1. Sr4TeSe3 (R-3m, #166): GGA-PBEsol frequency of the lowest Γ-point optical mode (negative values denote imaginary frequencies) 57.20 1/cm, mean high-frequency relative permittivity 5.659, polarization-averaged long-wavelength refractive index 2.379, birefringence Δn (ne − no) -0.011